Relaxed structures from a DFT study of a neutral S atom on Si's site in H-covered Si(001)-2×1, strained by +3.0% in its plane

They can include metastable forms and reference structures, such as a clean host or a free molecule. Learned potentials proposed many of the starting structures, and made any amorphous part.

A slab (H48SSi223), relaxed in r2SCAN+rVV10 with the first 64 atoms held:
272
Lattice="15.836 0 0 0 15.836 0 0 0 32.5" pbc="T T F"
H 1.154 1.98 6
H 2.805 1.98 6
H 5.113 1.98 6
H 6.764 1.98 6
H 9.072 1.98 6
H 10.723 1.98 6
H 13.031 1.98 6
H 14.682 1.98 6
H 1.154 5.939 6
H 2.805 5.939 6
H 5.113 5.939 6
H 6.764 5.939 6
H 9.072 5.939 6
H 10.723 5.939 6
H 13.031 5.939 6
H 14.682 5.939 6
H 1.154 9.898 6
H 2.805 9.898 6
H 5.113 9.898 6
H 6.764 9.898 6
H 9.072 9.898 6
H 10.723 9.898 6
H 13.031 9.898 6
H 14.682 9.898 6
H 1.154 13.857 6
H 2.805 13.857 6
H 5.113 13.857 6
H 6.764 13.857 6
H 9.072 13.857 6
H 10.723 13.857 6
H 13.031 13.857 6
H 14.682 13.857 6
Si 0 1.98 6.942
Si 3.959 1.98 6.942
Si 7.918 1.98 6.942
Si 11.877 1.98 6.942
Si 0 5.939 6.942
Si 3.959 5.939 6.942
Si 7.918 5.939 6.942
Si 11.877 5.939 6.942
Si 0 9.898 6.942
Si 3.959 9.898 6.942
Si 7.918 9.898 6.942
Si 11.877 9.898 6.942
Si 0 13.857 6.942
Si 3.959 13.857 6.942
Si 7.918 13.857 6.942
Si 11.877 13.857 6.942
Si 0 0 8.273
Si 3.959 0 8.273
Si 7.918 0 8.273
Si 11.877 0 8.273
Si 0 3.959 8.273
Si 3.959 3.959 8.273
Si 7.918 3.959 8.273
Si 11.877 3.959 8.273
Si 0 7.918 8.273
Si 3.959 7.918 8.273
Si 7.918 7.918 8.273
Si 11.877 7.918 8.273
Si 0 11.877 8.273
Si 3.959 11.877 8.273
Si 7.918 11.877 8.273
Si 11.877 11.877 8.273
Si 1.979 0 9.599
Si 5.939 0 9.605
Si 9.898 0 9.598
Si 13.855 0 9.605
Si 1.98 3.961 9.597
Si 5.939 3.96 9.603
Si 9.898 3.96 9.597
Si 13.856 3.96 9.603
Si 1.98 7.918 9.597
Si 5.939 7.918 9.604
Si 9.897 7.918 9.597
Si 13.856 7.918 9.604
Si 1.979 11.875 9.597
Si 5.939 11.876 9.603
Si 9.898 11.876 9.597
Si 13.856 11.876 9.603
Si 1.98 1.983 10.923
Si 5.941 1.981 10.934
Si 9.898 1.981 10.922
Si 13.854 1.982 10.934
Si 1.98 5.94 10.923
Si 5.94 5.939 10.934
Si 9.897 5.939 10.922
Si 13.855 5.939 10.934
Si 1.98 9.896 10.923
Si 5.94 9.897 10.934
Si 9.897 9.897 10.922
Si 13.855 9.897 10.934
Si 1.979 13.853 10.923
Si 5.941 13.854 10.934
Si 9.897 13.855 10.922
Si 13.854 13.854 10.934
Si 0.005 1.984 12.254
Si 3.954 1.984 12.254
Si 7.927 1.983 12.258
Si 11.868 1.983 12.258
Si 0.005 5.94 12.255
Si 3.954 5.94 12.255
Si 7.927 5.939 12.258
Si 11.868 5.94 12.258
Si 0.005 9.896 12.255
Si 3.954 9.896 12.255
Si 7.927 9.896 12.258
Si 11.868 9.897 12.258
Si 0.005 13.852 12.254
Si 3.954 13.852 12.254
Si 7.927 13.853 12.258
Si 11.868 13.853 12.258
Si 0.011 0 13.574
Si 3.948 0 13.574
Si 7.929 0 13.579
Si 11.866 0 13.579
Si 0.006 3.964 13.585
Si 3.953 3.964 13.585
Si 7.93 3.963 13.589
Si 11.864 3.963 13.589
Si 0.007 7.918 13.585
Si 3.952 7.918 13.585
Si 7.93 7.918 13.587
Si 11.865 7.918 13.587
Si 0.006 11.872 13.585
Si 3.953 11.872 13.585
Si 7.93 11.873 13.589
Si 11.864 11.873 13.589
Si 1.98 0 14.922
Si 5.936 0 14.875
Si 9.898 0 14.929
Si 13.859 0 14.875
Si 1.98 3.959 14.928
Si 5.943 3.964 14.894
Si 9.897 3.964 14.946
Si 13.852 3.964 14.895
Si 1.979 7.918 14.93
Si 5.943 7.918 14.893
Si 9.897 7.918 14.941
Si 13.852 7.918 14.893
Si 1.979 11.877 14.928
Si 5.943 11.872 14.895
Si 9.897 11.872 14.946
Si 13.852 11.872 14.895
Si 5.934 1.976 16.193
Si 13.861 1.975 16.193
Si 5.947 5.949 16.218
Si 13.848 5.949 16.219
Si 5.947 9.887 16.219
Si 13.848 9.887 16.219
Si 5.934 13.861 16.193
Si 13.861 13.861 16.193
Si 1.98 1.978 16.259
Si 9.898 1.977 16.268
Si 1.98 5.937 16.264
Si 9.898 5.947 16.287
Si 1.979 9.899 16.263
Si 9.897 9.889 16.287
Si 1.98 13.858 16.259
Si 9.898 13.859 16.268
Si 7.875 1.969 17.549
Si 11.92 1.969 17.549
Si 7.875 13.867 17.549
Si 11.92 13.867 17.549
Si 3.993 1.976 17.552
Si 15.802 1.976 17.552
Si 3.992 5.937 17.559
Si 7.891 5.938 17.59
Si 11.904 5.938 17.591
Si 15.803 5.937 17.559
Si 3.992 9.899 17.559
Si 7.891 9.898 17.591
Si 11.903 9.898 17.591
Si 15.803 9.899 17.559
Si 3.993 13.86 17.552
Si 15.803 13.86 17.552
Si 4.006 0 18.88
Si 7.864 0 18.88
Si 11.931 0 18.88
Si 15.789 0 18.88
Si 7.856 3.939 18.876
Si 11.938 3.939 18.876
Si 4.003 3.954 18.878
Si 15.791 3.954 18.878
Si 3.987 7.918 18.874
Si 7.746 7.917 18.898
Si 12.048 7.918 18.898
Si 15.808 7.918 18.874
Si 4.004 11.882 18.878
Si 7.857 11.897 18.876
Si 11.939 11.897 18.876
Si 15.792 11.882 18.877
Si 1.98 0 20.098
Si 9.898 0.001 20.083
Si 9.897 3.907 20.052
Si 1.979 3.956 20.098
Si 1.979 7.918 20.099
S 9.899 7.916 20.074
Si 1.98 11.88 20.098
Si 9.898 11.93 20.053
Si 5.934 0 20.311
Si 13.861 0.001 20.311
Si 5.928 3.95 20.308
Si 13.866 3.95 20.309
Si 5.872 7.918 20.329
Si 13.923 7.918 20.329
Si 5.929 11.886 20.308
Si 13.867 11.886 20.308
Si 9.898 5.865 21.301
Si 9.898 9.973 21.301
Si 1.98 1.978 21.382
Si 9.898 1.962 21.361
Si 1.979 5.937 21.378
Si 1.98 9.899 21.378
Si 1.979 13.858 21.382
Si 9.897 13.875 21.361
Si 5.933 1.976 21.683
Si 13.862 1.976 21.683
Si 5.911 5.933 21.668
Si 13.884 5.933 21.669
Si 5.911 9.903 21.668
Si 13.884 9.903 21.668
Si 5.933 13.86 21.683
Si 13.862 13.86 21.683
Si 8.052 1.978 22.848
Si 11.744 1.978 22.848
Si 8.05 5.96 22.779
Si 11.745 5.96 22.779
Si 8.05 9.877 22.779
Si 11.746 9.877 22.779
Si 8.052 13.858 22.848
Si 11.743 13.858 22.848
Si 0.134 1.978 22.873
Si 3.826 1.977 22.873
Si 0.141 5.934 22.875
Si 3.818 5.933 22.875
Si 0.141 9.903 22.875
Si 3.818 9.903 22.875
Si 0.133 13.859 22.873
Si 3.825 13.859 22.873
Si 0.77 0 24.05
Si 3.189 0 24.05
Si 8.689 0 24.029
Si 11.106 0 24.029
Si 8.692 3.989 23.964
Si 11.102 3.988 23.964
Si 0.77 7.918 24.045
Si 3.189 7.918 24.045
Si 8.693 7.918 23.965
Si 11.102 7.918 23.965
Si 8.693 11.848 23.964
Si 11.103 11.848 23.965
Si 0.771 3.954 24.051
Si 3.189 3.954 24.052
Si 0.77 11.882 24.051
Si 3.188 11.882 24.051
H 8.192 0.001 25.438
H 11.603 0 25.438
H 8.188 4.049 25.37
H 11.606 4.049 25.37
H 8.175 7.918 25.366
H 11.62 7.918 25.366
H 8.188 11.788 25.37
H 11.607 11.789 25.371
H 0.275 0 25.459
H 3.684 0 25.459
H 0.274 3.955 25.46
H 3.686 3.956 25.46
H 0.276 7.918 25.455
H 3.683 7.918 25.455
H 0.273 11.881 25.46
H 3.685 11.881 25.46

A slab (H48SSi223), relaxed in r2SCAN+rVV10 with the first 64 atoms held:
272
Lattice="15.836 0 0 0 15.836 0 0 0 32.5" pbc="T T F"
H 1.154 1.98 6
H 2.805 1.98 6
H 5.113 1.98 6
H 6.764 1.98 6
H 9.072 1.98 6
H 10.723 1.98 6
H 13.031 1.98 6
H 14.682 1.98 6
H 1.154 5.939 6
H 2.805 5.939 6
H 5.113 5.939 6
H 6.764 5.939 6
H 9.072 5.939 6
H 10.723 5.939 6
H 13.031 5.939 6
H 14.682 5.939 6
H 1.154 9.898 6
H 2.805 9.898 6
H 5.113 9.898 6
H 6.764 9.898 6
H 9.072 9.898 6
H 10.723 9.898 6
H 13.031 9.898 6
H 14.682 9.898 6
H 1.154 13.857 6
H 2.805 13.857 6
H 5.113 13.857 6
H 6.764 13.857 6
H 9.072 13.857 6
H 10.723 13.857 6
H 13.031 13.857 6
H 14.682 13.857 6
Si 0 1.98 6.942
Si 3.959 1.98 6.942
Si 7.918 1.98 6.942
Si 11.877 1.98 6.942
Si 0 5.939 6.942
Si 3.959 5.939 6.942
Si 7.918 5.939 6.942
Si 11.877 5.939 6.942
Si 0 9.898 6.942
Si 3.959 9.898 6.942
Si 7.918 9.898 6.942
Si 11.877 9.898 6.942
Si 0 13.857 6.942
Si 3.959 13.857 6.942
Si 7.918 13.857 6.942
Si 11.877 13.857 6.942
Si 0 0 8.273
Si 3.959 0 8.273
Si 7.918 0 8.273
Si 11.877 0 8.273
Si 0 3.959 8.273
Si 3.959 3.959 8.273
Si 7.918 3.959 8.273
Si 11.877 3.959 8.273
Si 0 7.918 8.273
Si 3.959 7.918 8.273
Si 7.918 7.918 8.273
Si 11.877 7.918 8.273
Si 0 11.877 8.273
Si 3.959 11.877 8.273
Si 7.918 11.877 8.273
Si 11.877 11.877 8.273
Si 1.981 0.003 9.598
Si 5.938 0.002 9.605
Si 9.896 0.001 9.598
Si 13.857 -0.001 9.6
Si 1.98 3.96 9.598
Si 5.939 3.959 9.604
Si 9.897 3.959 9.598
Si 13.856 3.959 9.603
Si 1.98 7.917 9.598
Si 5.939 7.918 9.604
Si 9.897 7.918 9.598
Si 13.856 7.918 9.603
Si 1.981 11.874 9.598
Si 5.938 11.876 9.605
Si 9.896 11.876 9.598
Si 13.857 11.879 9.6
Si 1.984 1.984 10.926
Si 5.94 1.982 10.937
Si 9.897 1.981 10.925
Si 13.859 1.976 10.927
Si 1.98 5.938 10.924
Si 5.939 5.939 10.934
Si 9.897 5.938 10.922
Si 13.852 5.939 10.933
Si 1.984 9.893 10.926
Si 5.94 9.895 10.937
Si 9.898 9.896 10.924
Si 13.859 9.901 10.927
Si 1.976 13.856 10.919
Si 5.936 13.857 10.932
Si 9.894 13.856 10.92
Si 13.852 13.857 10.932
Si 11.875 1.971 12.248
Si 11.876 9.906 12.248
Si 0.007 1.979 12.251
Si 3.958 1.985 12.266
Si 7.924 1.984 12.263
Si 0.004 5.938 12.254
Si 3.954 5.939 12.259
Si 7.924 5.938 12.256
Si 11.865 5.938 12.258
Si 0.007 9.898 12.251
Si 3.958 9.892 12.266
Si 7.925 9.893 12.263
Si 0.003 13.856 12.251
Si 3.947 13.857 12.251
Si 7.921 13.856 12.253
Si 11.863 13.857 12.254
Si 0.003 0 13.577
Si 3.941 -0.001 13.578
Si 7.922 0 13.581
Si 0.009 3.957 13.578
Si 3.957 3.973 13.6
Si 7.932 3.966 13.59
Si 11.867 3.954 13.574
Si 0.009 7.92 13.578
Si 3.957 7.905 13.6
Si 7.932 7.91 13.59
Si 11.868 7.923 13.572
Si 0.004 11.877 13.577
Si 3.941 11.879 13.578
Si 7.922 11.877 13.581
Si 11.86 11.879 13.578
Si 11.86 15.834 13.578
Si 1.971 -0.001 14.928
Si 13.849 -0.002 14.88
Si 1.975 3.96 14.933
Si 5.954 3.962 14.913
Si 9.908 3.955 14.924
Si 13.854 3.957 14.88
Si 1.975 7.917 14.933
Si 5.954 7.915 14.913
Si 9.908 7.923 14.923
Si 13.854 7.92 14.88
Si 1.971 11.878 14.928
Si 5.929 11.883 14.879
Si 9.889 11.88 14.93
Si 13.849 11.878 14.88
Si 5.929 15.829 14.879
Si 9.889 15.834 14.93
Si 5.919 1.968 16.196
Si 13.848 1.978 16.193
Si 5.828 5.938 16.229
Si 10.125 5.94 16.158
Si 13.889 5.938 16.186
Si 5.92 9.907 16.195
Si 13.848 9.899 16.193
Si 5.924 13.856 16.197
Si 13.847 13.856 16.194
Si 1.965 1.978 16.264
Si 9.888 1.98 16.262
Si 1.962 5.939 16.265
Si 1.965 9.899 16.264
Si 9.888 9.898 16.261
Si 1.967 13.856 16.264
Si 9.887 13.857 16.264
Si 7.863 1.973 17.536
Si 7.863 9.904 17.537
Si 3.977 1.978 17.558
Si 11.904 1.981 17.553
Si 15.785 1.979 17.557
Si 3.934 5.938 17.591
S 7.725 5.939 17.603
Si 11.982 5.939 17.555
Si 15.804 5.939 17.555
Si 3.977 9.899 17.558
Si 11.904 9.896 17.553
Si 15.785 9.898 17.556
Si 3.98 13.856 17.556
Si 7.866 13.857 17.552
Si 11.903 13.856 17.553
Si 15.786 13.857 17.556
Si 3.988 -0.001 18.884
Si 7.847 0.001 18.881
Si 11.916 0.001 18.879
Si 15.77 0 18.882
Si 7.802 3.897 18.915
Si 3.968 3.953 18.891
Si 11.926 3.965 18.874
Si 15.765 3.96 18.879
Si 3.968 7.923 18.891
Si 11.926 7.912 18.874
Si 15.765 7.917 18.88
Si 7.803 7.98 18.915
Si 3.987 11.878 18.884
Si 7.847 11.876 18.881
Si 11.916 11.876 18.878
Si 15.77 11.877 18.882
Si 9.871 3.991 20.048
Si 9.871 7.885 20.048
Si 1.959 -0.001 20.1
Si 9.879 0.002 20.081
Si 1.944 3.955 20.104
Si 1.944 7.922 20.105
Si 1.959 11.877 20.1
Si 9.879 11.874 20.081
Si 5.916 0.002 20.312
Si 13.842 0 20.315
Si 5.887 3.968 20.323
Si 13.843 3.959 20.315
Si 5.887 7.909 20.322
Si 13.844 7.919 20.315
Si 5.916 11.875 20.312
Si 13.841 11.877 20.314
Si 9.857 1.997 21.338
Si 9.858 9.879 21.338
Si 1.952 1.976 21.386
Si 1.951 5.938 21.382
Si 9.867 5.938 21.368
Si 1.952 9.9 21.386
Si 1.958 13.856 21.382
Si 9.875 13.856 21.367
Si 5.911 1.98 21.685
Si 13.839 1.981 21.683
Si 5.906 5.939 21.699
Si 13.838 5.938 21.684
Si 5.911 9.897 21.684
Si 13.839 9.896 21.683
Si 5.915 13.857 21.684
Si 13.838 13.856 21.685
Si 8.028 1.986 22.848
Si 11.713 1.991 22.834
Si 8.028 9.89 22.848
Si 11.713 9.886 22.834
Si 0.108 1.978 22.878
Si 3.799 1.979 22.873
Si 0.108 5.939 22.876
Si 3.793 5.938 22.876
Si 8.024 5.938 22.864
Si 11.718 5.938 22.852
Si 0.108 9.899 22.878
Si 3.798 9.898 22.874
Si 0.111 13.857 22.874
Si 3.804 13.856 22.872
Si 8.028 13.856 22.857
Si 11.722 13.856 22.857
Si 3.166 -0.002 24.049
Si 8.665 0.006 24.022
Si 11.081 0.011 24.015
Si 8.664 3.959 24.034
Si 11.082 3.96 24.027
Si 8.664 7.918 24.034
Si 11.082 7.917 24.027
Si 3.167 11.877 24.049
Si 8.665 11.871 24.022
Si 11.081 11.867 24.015
Si 0.745 3.958 24.05
Si 3.163 3.956 24.05
Si 0.745 7.919 24.05
Si 3.163 7.92 24.05
Si 0.747 11.879 24.051
Si 0.747 15.834 24.051
H 8.172 0.018 25.432
H 11.58 0.033 25.422
H 8.168 3.955 25.442
H 11.584 3.956 25.433
H 8.167 7.922 25.442
H 11.584 7.92 25.434
H 11.579 11.844 25.423
H 8.172 11.858 25.432
H 3.663 -0.001 25.458
H 0.252 3.959 25.46
H 3.66 3.959 25.459
H 0.252 7.918 25.46
H 3.66 7.918 25.459
H 0.255 11.882 25.462
H 3.664 11.877 25.458
H 0.255 15.83 25.461

A slab (H48SSi223), relaxed in r2SCAN+rVV10 with the first 64 atoms held:
272
Lattice="15.836 0 0 0 15.836 0 0 0 32.5" pbc="T T F"
H 1.154 1.98 6
H 2.805 1.98 6
H 5.113 1.98 6
H 6.764 1.98 6
H 9.072 1.98 6
H 10.723 1.98 6
H 13.031 1.98 6
H 14.682 1.98 6
H 1.154 5.939 6
H 2.805 5.939 6
H 5.113 5.939 6
H 6.764 5.939 6
H 9.072 5.939 6
H 10.723 5.939 6
H 13.031 5.939 6
H 14.682 5.939 6
H 1.154 9.898 6
H 2.805 9.898 6
H 5.113 9.898 6
H 6.764 9.898 6
H 9.072 9.898 6
H 10.723 9.898 6
H 13.031 9.898 6
H 14.682 9.898 6
H 1.154 13.857 6
H 2.805 13.857 6
H 5.113 13.857 6
H 6.764 13.857 6
H 9.072 13.857 6
H 10.723 13.857 6
H 13.031 13.857 6
H 14.682 13.857 6
Si 0 1.98 6.942
Si 3.959 1.98 6.942
Si 7.918 1.98 6.942
Si 11.877 1.98 6.942
Si 0 5.939 6.942
Si 3.959 5.939 6.942
Si 7.918 5.939 6.942
Si 11.877 5.939 6.942
Si 0 9.898 6.942
Si 3.959 9.898 6.942
Si 7.918 9.898 6.942
Si 11.877 9.898 6.942
Si 0 13.857 6.942
Si 3.959 13.857 6.942
Si 7.918 13.857 6.942
Si 11.877 13.857 6.942
Si 0 0 8.273
Si 3.959 0 8.273
Si 7.918 0 8.273
Si 11.877 0 8.273
Si 0 3.959 8.273
Si 3.959 3.959 8.273
Si 7.918 3.959 8.273
Si 11.877 3.959 8.273
Si 0 7.918 8.273
Si 3.959 7.918 8.273
Si 7.918 7.918 8.273
Si 11.877 7.918 8.273
Si 0 11.877 8.273
Si 3.959 11.877 8.273
Si 7.918 11.877 8.273
Si 11.877 11.877 8.273
Si 1.981 0.003 9.598
Si 5.938 0.002 9.605
Si 9.896 0.001 9.598
Si 1.98 3.96 9.598
Si 5.938 3.959 9.604
Si 9.896 3.959 9.598
Si 13.856 3.959 9.602
Si 1.98 7.917 9.598
Si 5.938 7.918 9.604
Si 9.896 7.918 9.598
Si 13.856 7.918 9.602
Si 1.981 11.874 9.598
Si 5.938 11.875 9.605
Si 9.896 11.875 9.598
Si 13.857 11.879 9.6
Si 13.857 15.834 9.6
Si 1.985 1.984 10.927
Si 5.94 1.982 10.938
Si 9.897 1.981 10.925
Si 13.859 1.976 10.926
Si 1.98 5.938 10.925
Si 5.938 5.939 10.936
Si 9.896 5.938 10.922
Si 13.852 5.939 10.933
Si 1.986 9.892 10.927
Si 5.94 9.895 10.938
Si 9.897 9.896 10.925
Si 13.859 9.901 10.926
Si 1.976 13.856 10.918
Si 5.936 13.857 10.932
Si 9.893 13.856 10.92
Si 13.852 13.857 10.932
Si 0.007 1.978 12.25
Si 11.876 1.971 12.246
Si 0.007 9.899 12.25
Si 11.876 9.906 12.246
Si 0.003 13.856 12.25
Si 3.946 13.857 12.25
Si 3.958 1.986 12.267
Si 7.924 1.984 12.264
Si 0.004 5.938 12.253
Si 3.954 5.939 12.261
Si 7.924 5.938 12.257
Si 11.865 5.938 12.258
Si 3.959 9.891 12.267
Si 7.924 9.892 12.264
Si 7.92 13.856 12.254
Si 11.863 13.857 12.253
Si 0.002 -0.001 13.577
Si 7.92 -0.001 13.581
Si 11.859 -0.001 13.578
Si 0.009 3.956 13.576
Si 3.957 3.973 13.603
Si 7.932 3.967 13.593
Si 11.87 3.952 13.571
Si 0.008 7.92 13.576
Si 3.957 7.904 13.603
Si 7.932 7.909 13.592
Si 11.87 7.925 13.571
Si 0.003 11.877 13.576
Si 3.94 11.879 13.578
Si 7.92 11.877 13.581
Si 11.859 11.879 13.578
Si 3.94 15.834 13.578
Si 1.969 -0.001 14.927
Si 1.974 3.959 14.933
Si 5.957 3.961 14.92
Si 9.91 3.95 14.923
Si 13.856 3.956 14.879
Si 1.974 7.918 14.933
Si 5.957 7.915 14.92
Si 9.91 7.928 14.922
Si 13.856 7.92 14.879
Si 1.969 11.879 14.927
Si 5.927 11.884 14.879
Si 9.888 11.88 14.931
Si 13.848 11.879 14.879
Si 5.927 15.828 14.879
Si 9.888 15.834 14.93
Si 13.848 15.834 14.879
Si 10.145 5.939 16.145
Si 5.918 1.965 16.197
Si 13.846 1.977 16.193
Si 5.833 5.938 16.241
Si 13.898 5.938 16.186
Si 5.918 9.911 16.197
Si 13.847 9.9 16.193
Si 5.922 13.856 16.197
Si 13.844 13.857 16.194
Si 1.964 1.977 16.264
Si 9.887 1.977 16.263
Si 1.962 5.939 16.263
Si 1.964 9.9 16.264
Si 9.887 9.9 16.263
Si 1.965 13.856 16.264
Si 9.883 13.857 16.265
Si 7.86 1.963 17.538
Si 7.86 9.913 17.539
Si 3.974 1.975 17.559
Si 11.903 1.979 17.553
Si 15.783 1.978 17.557
Si 3.928 5.938 17.594
S 7.658 5.938 17.647
Si 11.991 5.939 17.553
Si 15.808 5.939 17.557
Si 3.975 9.901 17.559
Si 11.903 9.899 17.553
Si 15.784 9.9 17.557
Si 3.978 13.856 17.556
Si 7.863 13.857 17.553
Si 11.9 13.857 17.553
Si 15.784 13.857 17.556
Si 11.911 0 18.879
Si 15.767 -0.001 18.883
Si 3.965 3.95 18.891
Si 7.789 3.889 18.903
Si 11.92 3.964 18.87
Si 15.763 3.958 18.879
Si 3.965 7.927 18.891
Si 11.921 7.914 18.87
Si 15.763 7.919 18.88
Si 7.79 7.991 18.904
Si 3.985 11.879 18.884
Si 7.843 11.882 18.878
Si 11.911 11.877 18.879
Si 15.767 11.878 18.882
Si 3.985 15.833 18.884
Si 7.844 15.832 18.878
Si 9.861 3.992 20.041
Si 9.861 7.885 20.042
Si 1.956 -0.001 20.1
Si 9.874 0.001 20.081
Si 1.941 3.953 20.107
Si 1.942 7.924 20.107
Si 1.956 11.878 20.1
Si 9.874 11.875 20.081
Si 5.914 0 20.312
Si 13.838 0 20.315
Si 5.882 3.96 20.326
Si 13.837 3.958 20.314
Si 5.882 7.918 20.325
Si 13.838 7.919 20.315
Si 5.913 11.877 20.312
Si 13.837 11.877 20.315
Si 9.849 1.999 21.334
Si 9.85 9.877 21.334
Si 1.949 1.975 21.388
Si 1.948 5.939 21.382
Si 9.86 5.939 21.361
Si 1.949 9.902 21.389
Si 1.954 13.857 21.384
Si 9.871 13.856 21.367
Si 5.906 1.976 21.687
Si 13.834 1.981 21.683
Si 5.903 5.939 21.693
Si 13.833 5.939 21.683
Si 5.906 9.901 21.688
Si 13.834 9.897 21.683
Si 5.911 13.857 21.684
Si 13.835 13.856 21.686
Si 8.023 1.987 22.848
Si 11.705 1.993 22.829
Si 11.712 5.939 22.847
Si 8.023 9.89 22.848
Si 11.706 9.885 22.83
Si 0.103 1.978 22.879
Si 3.795 1.977 22.876
Si 0.104 5.939 22.875
Si 3.791 5.939 22.874
Si 8.02 5.939 22.859
Si 0.103 9.9 22.879
Si 3.795 9.9 22.877
Si 0.107 13.857 22.874
Si 3.8 13.857 22.874
Si 8.024 13.857 22.858
Si 11.718 13.857 22.858
Si 8.661 0.006 24.022
Si 11.077 0.012 24.012
Si 8.659 3.96 24.032
Si 11.076 3.961 24.023
Si 8.659 7.917 24.032
Si 11.076 7.916 24.024
Si 8.661 11.871 24.022
Si 11.077 11.866 24.013
Si 0.742 3.959 24.05
Si 3.161 3.958 24.05
Si 0.741 7.918 24.05
Si 3.161 7.92 24.05
Si 0.742 11.88 24.053
Si 3.161 11.879 24.052
Si 0.742 15.834 24.052
Si 3.161 15.834 24.052
H 8.169 0.02 25.432
H 11.578 0.039 25.42
H 8.161 3.959 25.44
H 11.58 3.959 25.429
H 8.162 7.918 25.44
H 11.58 7.919 25.43
H 11.578 11.839 25.42
H 8.169 11.857 25.432
H 0.25 3.961 25.461
H 3.658 3.962 25.459
H 0.249 7.917 25.461
H 3.657 7.916 25.459
H 0.248 11.883 25.463
H 3.658 11.879 25.461
H 0.248 15.83 25.462
H 3.658 15.834 25.461
